{"formula": "one C atom replacing Si in the vicinity of the SiO2/4H-SiC(1-100) interface", "case": "layer: amorphous SiO2, distance from interface 1: 0.3 Å, bonded atoms: 1 C + 3 O", "xc": "r2SCAN meta-GGA", "remark": "one site in one model; one charge is only metastable; the same calculation in HSE06 missed its lab check", "Fermi level above the 4H-SiC VBM at which charge states +1 and 0 have equal formation energy [eV]": -0.80}